O vacancy with added H near the amorphous SiO<sub>2</sub>/amorphous InGaZnO<sub>4</sub> interface (model 2), within non-crystalline InGaZnO<sub>4</sub>, 3.2 Å from interface no. 1 by HISS (remark: one site in one model; a nearby site is lower; a lower state of another sort isn't counted; a lower structure may be missing; the passivant doesn't stay bonded at the defect; includes a wider rearrangement of the stack; an unsure charge correction; not checked against measurements) -> energy required to remove the H atom to a free atom, with the Fermi level at the VBM of amorphous InGaZnO<sub>4</sub> 7.53 eV, H binding energy with E<sub>F</sub> at midgap of a-InGaZnO<sub>4</sub> (free-atom reference, positive = bound) 5.75 eV